1. a free-standing (001) film of 6 cation layers cut from polar orthorhombic (Pca21) ZrO2, polar axis c, 1×2 cell, with 2 × (OH⁻ added on the positive face and H⁺ added on the negative face), doped with 2 Gd for Zr and 1 O vacancy per 53 Å² cell, dopants in the middle layers: r2SCAN on r2SCAN+rVV10 geometries (remark: not checked against measurements; the doped film is only metastable; includes a rearrangement of a face) dopant solution energy (bixbyite Gd2O3 consumed, monoclinic ZrO2 formed) -0.098 eV per Gd